r²SCAN gives SrPd₂AsP (I4mm, #107) a N(E) within ~0.4 eV of EF of 0.404 states/eV per atom.

r2SCAN+rVV10 gives WN (P63/mmc) a N(E) within ~0.4 eV of EF of 0.304 states/eV per atom.

GGA-PBEsol gives the Ag-Pb compound AgPb (P4/mmm, #123) ((1+1) SL) a N(E) within ~0.4 eV of EF of 0.350 states/eV per atom, a direction-averaged ωp of 7.622 eV, an in-plane Drude plasma frequency of 7.577 eV, an intraband plasma energy for polarisation parallel to the c axis of 7.714 eV, a ρ0λ averaged over transport directions of 10.86 10⁻¹⁶ Ω m² and a basal-plane ρλ of 11.06 10⁻¹⁶ Ω m².

r²SCAN gives Hf₄CN (I4̄m2, #119) a N(E) within ~0.4 eV of EF of 0.390 states/eV per atom.

GGA-PBEsol gives Mg₂CdAsP (P4̄m2, #115) ((2+2) SL) (remark: doubtful: differences from other cells or methods may come from unequal k-meshes, smearings or other settings) a N(E) within ~0.4 eV of EF of 0.136 states/eV per atom.

GGA-PBEsol gives hafnium zirconium titanium nitride (HfZrTi₂N₄) (Cm, #8) ((1+1) SL) a N(E) within ~0.4 eV of EF of 0.394 states/eV per atom.

GGA-PBEsol predicts that the Co-Pd-Ni compound CoPdNi (P3m1, #156) has a N(E) within ~0.4 eV of EF of 1.191 states/eV per atom, a spin polarization P close to the Fermi level of -65.70 % and a maximum spin magnetic moment on a single atom of 1.859 μB.

GGA-PBEsol predicts that Ti₆BSi₂ (P6̄2m, #189) has a N(E) within ~0.4 eV of EF of 0.718 states/eV per atom.

GGA-PBEsol predicts that the In-Sn compound InSn (P3m1, #156) ((4+4) SL) has a N(E) within ~0.4 eV of EF of 0.507 states/eV per atom.

GGA-PBE gives vanadium tantalum titanium carbide (V₂TaTiC₄) (P2/c, #13) ((2+2) SL) (remark: doubtful: the average over energy may be far from the value at the Fermi level itself, and can even change the other way) a N(E) within ~0.4 eV of EF of 0.427 states/eV per atom.

SCAN gives the Zr-Ti compound ZrTi (P3̄m1, #164) ((4+4) SL) a N(E) within ~0.4 eV of EF of 1.070 states/eV per atom.

r2SCAN+rVV10 gives the Y-Ir-Mg-Al compound Y₂Ir₂MgAl (Pmma, #51) ((1+1) SL) a N(E) within ~0.4 eV of EF of 0.559 states/eV per atom.

LDA predicts that HfWS₂Se₂ (P3m1, #156) ((1+1) SL) has a N(E) within ~0.4 eV of EF of 0.224 states/eV per atom.

rSCAN gives titanium aluminum indium nitride (Ti₄AlInN₂) (P6̄m2, #187) ((1+1) SL) a N(E) within ~0.4 eV of EF of 0.457 states/eV per atom.

GGA-PBEsol gives the Fe-Pt-Ni compound Fe₂PtNi (P4/mmm, #123) a N(E) within ~0.4 eV of EF of 0.793 states/eV per atom, a spin polarization P close to the Fermi level of -28.03 % and a maximum spin magnetic moment on a single atom of 2.788 μB.

r²SCAN gives the Fe-Pd-Ni compound FePdNi₂ (P4/mmm, #123) a N(E) within ~0.4 eV of EF of 0.568 states/eV per atom, a spin polarization P close to the Fermi level of -53.82 % and a maximum spin magnetic moment on a single atom of 3.451 μB.